DFT results

Formula  Space group  Functional  ΔE$_{f}$ [eV per atom]
Sn$_{2}$Pd$_{9}$Ti  P4/mmm  r²SCAN  -0.56
YRaKB$_{6}$O$_{12}$  R3  r²SCAN  -2.86